When a sheet of Ge2SSe in P21/m (1 layer) is calculated with rVV10, the formation energy from the elements is -0.21 eV per atom.
We ran SevenNet-0 (machine-learned potential) on EuS (europium sulfide) in #225 and found that its formation energy from the elements is -2.17 eV per atom. When EuS (Fm-3m) is measured, the formation enthalpy is -443.5 kJ/mol (rock-salt, 298 K).
When TaVNb<sub>2</sub>O<sub>10</sub> (tantalum vanadium niobium oxide) in #6 is calculated with TPSS (remark: doubtful: it includes the strain energy of another functional's geometry), the formation energy from the elements is -2.53 eV per atom.
We ran DFT-PBE on an ultrathin sheet of Ba<sub>4</sub>Zr<sub>3</sub>SnP<sub>4</sub>Cl<sub>4</sub> (remark: doubtful: it includes the strain energy of another functional's geometry) and found that its formation energy from the elements is -1.07 eV per atom.
We ran DFT-PBE on Ta<sub>2</sub>VC<sub>3</sub> (tantalum vanadium carbide) in #139 (remark: doubtful: it includes the strain energy of another functional's geometry) and found that its formation energy from the elements is -0.57 eV per atom.
When the Li-Mg-Sn compound LiMg<sub>2</sub>Sn in #8 is calculated with DFT-PBEsol (remark: doubtful: it includes the strain energy of another functional's geometry), the formation energy from the elements is -0.12 eV per atom.
When Fe2P-type Pt<sub>2</sub>Ge is calculated with rSCAN (remark: doubtful: it includes the strain energy of another functional's geometry), the formation energy from the elements is -0.37 eV per atom.
We ran PET-OMat-S (machine-learned potential) on HfMoFe<sub>2</sub>Sb<sub>2</sub> (hafnium molybdenum iron antimonide) in #160 and found that its formation energy from the elements is -0.25 eV per atom.
When SnSiGe<sub>2</sub>O<sub>8</sub> in #5 is calculated with DFT-r2SCAN, the formation energy from the elements is -1.98 eV per atom.
We ran DFT-PBE on Al<sub>6</sub>Sb<sub>4</sub>AsP in #21 and found that its formation energy from the elements is -0.25 eV per atom.
We ran DFT-PBE on Ti<sub>4</sub>Co<sub>4</sub>SbAs<sub>3</sub> in #215 and found that its formation energy from the elements is -0.77 eV per atom.
We ran DFT-PBE on Hf<sub>3</sub>TiC<sub>2</sub>N<sub>2</sub> in #160 (remark: doubtful: it includes the strain energy of another functional's geometry) and found that its formation energy from the elements is -1.37 eV per atom.
When Cu<sub>8</sub>O<sub>2</sub>SeS in #216 is calculated with DFT-PBEsol, the formation energy from the elements is -0.16 eV per atom.
We ran DFT-PBE on ilmenite-type LiNbO<sub>3</sub> and found that its formation energy from the elements is -2.60 eV per atom. In the lab, LiNbO3 (hexagonal, R3c) shows a formation enthalpy of -2.8299 eV/atom (298 K).
When TiSi (titanium silicide) in #65 is calculated with PET-OMAD-S (machine-learned potential), the formation energy from the elements is -0.62 eV per atom. In the lab, TiSi (Pnma) shows a formation enthalpy of -39.2 kcal/mol (298 K).
When TiGeSi in Fdd2 is calculated with PET-OMat-S (machine-learned potential), the formation energy from the elements is -0.46 eV per atom.
We ran DFT-PBEsol on the La-Th-Ir-Cd compound La<sub>2</sub>ThIr<sub>3</sub>Cd<sub>3</sub> in #38 and found that its formation energy from the elements is -0.52 eV per atom.
When HfZrSi2O8 in C222 is calculated with DFT (LDA) (remark: doubtful: it includes the strain energy of another functional's geometry), the formation energy from the elements is -3.31 eV per atom.
We ran PBE+D3(BJ) on CdZnCl4 in C2/m and found that its formation energy from the elements is -1.19 eV per atom.
We ran PET-OMat-S (machine-learned potential) on Ta4AsP3 in Cm and found that its formation energy from the elements is -0.82 eV per atom.
We ran DFT (LDA) on K<sub>4</sub>Ag<sub>2</sub>SbBi in #38 (remark: doubtful: it includes the strain energy of another functional's geometry) and found that its formation energy from the elements is -0.34 eV per atom.
When LuGaO3 in R3c is calculated with DFT-PBEsol, the formation energy from the elements is -2.85 eV per atom.
We ran PET-MAD-S 1.6 (machine-learned potential) on an ultrathin sheet of ordered GeTe<sub>0.75</sub>Se<sub>0.25</sub> (remark: doubtful: it relaxed to a cell whose proportions differ from the given one's by over 8%) and found that its formation energy from the elements is 0.00 eV per atom.
When the V-Cr compound V<sub>3</sub>Cr in #225 is calculated with MACE-MPA-0 (machine-learned potential), the formation energy from the elements is -0.04 eV per atom.